formula, system, functional, remark, result
adsorbed GaBr₃ on bare Cu(111), molecularly adsorbed at 1.14 per nm², r²SCAN+rVV10, "at best metastable, as a reacted form is lower in r2SCAN+rVV10", d_min(Br_ads-Cu_surf) 2.65 Å; d_min(Ga_ads-Cu_surf) 2.48 Å; largest Br-Ga bond length change upon adsorption 0.203 Å
HfBr₄ adsorbed on a bare Cu₂O(111) slab, molecularly adsorbed at 0.81 per nm², r²SCAN+rVV10, "partly dissociated, with a bond stretched by over 18%; the gap nearly closes, so it's sensitive to the cell and method; the surface is metastable, as it has a lower form; a bond of the surface opens", d_min(Br_ads-Cu_surf) 2.26 Å; d_min(Hf_ads-O_surf) 1.87 Å; largest Br-Hf bond length change upon adsorption 0.607 Å